{"formula": "AuInO2", "sg": "P4mm", "xc": "PBE+D3(BJ)", "cell parameter a [Å]": 3.980, "c-axis length [Å]": 3.552, "mass per unit volume [g/cm3]": 10.14, "⟨d_NN⟩ [Å]": 2.213}
{"formula": "TiSnTe4", "sg": "P2/m, no. 10", "xc": "rev-vdW-DF2", "mean bond length between the Ti site and its 6 nearest neighbours [Å]": 2.777}
{"formula": "delta3-molybdenum mononitride", "case": "+2% biaxial strain parallel to (0001)", "xc": "PBE", "strain energy E_s [meV atom⁻¹]": 13.88, "average in-plane stress (tensile positive) [GPa]": 10.68}
{"formula": "Pb2SnS3", "sg": "P-3m1", "xc": "PBEsol", "remark": "without LO-TO splitting", "maximum zone-center phonon frequency (no LO-TO splitting) [cm⁻¹]": 234}
{"formula": "B27 titanium monosilicide", "case": "uniaxial strain ∥ [001]: +2.4%", "xc": "PBEsol", "longest Ti–neighbour distance in the first coordination sphere [Å]": 2.760, "mean strain normal to the load axis [%]": -0.494}
{"formula": "ZrTi3O8", "sg": "P-4m2, no. 115", "case": "-1.2% biaxial strain parallel to (110)", "xc": "GFN1-xTB (tight binding)", "strain energy E_s [meV atom⁻¹]": 1.874, "average in-plane stress (tensile positive) [GPa]": -2.329}
{"formula": "Ba3CrNiO6", "sg": "R-3c", "xc": "r²SCAN", "largest single-site spin moment (m_max) [μ_B]": 2.230}
{"formula": "cubic aluminum fluoride", "case": "+1.5% biaxial strain in (111), no Poisson relaxation", "xc": "PBEsol", "lowest q = 0 optical phonon frequency ν_opt (minus sign if imaginary) [cm⁻¹]": 212.7, "average electronic part of the relative permittivity": 1.914, "isotropically averaged refractive index n(λ → ∞)": 1.384, "Δn (n_e − n_o)": -0.003, "experiment": "unstrained AlF3 (R-3c): refractive index = 1.38 (average index)"}
{"formula": "NaYAsBr", "sg": "R3m, no. 160", "case": "8 GPa", "xc": "PET-OMAD-S (machine-learned potential)", "mean atomic volume [Å^3/atom]": 22.2}
{"formula": "Pb3GeTe4", "sg": "Cm, no. 8", "case": "3 GPa", "xc": "GLLB-SC", "reciprocal of the direction-averaged inverse hole effective mass [m_e]": 0.122}
{"formula": "MnRuPt3Ni3", "sg": "P4mm, no. 99", "case": "+3% biaxial strain parallel to (001)", "xc": "PBE", "cell parameter a [Å]": 3.951, "c-axis length [Å]": 7.069, "mass per unit volume [g/cm3]": 13.80, "⟨d_NN⟩ [Å]": 2.585, "shortest Ru nearest-neighbour distance [Å]": 2.584, "longest Ru–neighbour distance in the first coordination sphere [Å]": 2.812}
{"formula": "Al3P2Sb", "sg": "P3m1", "xc": "LDA", "remark": "doubtful: the gap is so narrow that the bands may be crossed or inverted", "computed bandgap [eV]": 0.13}
{"formula": "VSnTe4", "sg": "P3m1, no. 156", "xc": "LDA", "net magnetic moment μ [μB/atom]": 0.24}
{"formula": "CsKGe2Br6", "sg": "Pm, no. 6", "case": "uniaxial strain ∥ [100]: -1%", "xc": "r2SCAN+D3(BJ)", "computed bandgap [eV]": 3.40}
{"formula": "zinc tin nitride (ZnSnN2)", "sg": "R3m, no. 160", "case": "+1% biaxial strain parallel to (0001)", "xc": "r²SCAN", "out-of-plane strain ε_⊥ for the (0001) orientation [%]": -0.619}
{"formula": "CdSnSeTe", "sg": "P4/mmm, no. 123", "xc": "PBEsol", "remark": "doubtful: it includes the strain energy of another functional's geometry", "ΔE_f [eV per atom]": -0.34}